Within PET-OMAD-S (machine-learned potential), In<sub>2</sub>Ga<sub>2</sub>AsSb<sub>3</sub> (space group P-4m2, no. 115) is found to have a B<sub>0</sub> of 48 GPa.

Li<sub>2</sub>Al<sub>2</sub>Se<sub>3</sub>Te (space group C2, no. 5) was studied in PET-MAD-S 1.6 (machine-learned potential), where its B<sub>0</sub> equals 35 GPa.

Within rVV10, ZrClBr<sub>2</sub> (space group Ama2, no. 40) is found to have a B<sub>0</sub> of 18 GPa.

Within DFT (PBEsol), Mg<sub>2</sub>Be<sub>2</sub>SSe<sub>3</sub> (space group P3m1, no. 156) is found to have a B<sub>0</sub> of 62 GPa.